Computed values

rev-vdW-DF2 run on atomic C adsorbed on Ru/Si-terminated CsCl-type RuSi(110) precovered with 6.2 CO per nm², lateral cell area: 0.97 nm² finished: net Bader charge on the adsorbate = -2.03 e, work function change on adsorption = -0.01 eV, highest harmonic wavenumber of the adsorbate = 967 cm-1
rev-vdW-DF2 run on SiH₂I₂/CoSi₂(111) (Si termination, PF₃ precoverage 1.8 nm⁻²), lateral cell area: 1.12 nm² finished: net Bader charge on the adsorbate = 0.05 e, work function change on adsorption = -0.27 eV, highest harmonic wavenumber of the adsorbate = 2187 cm-1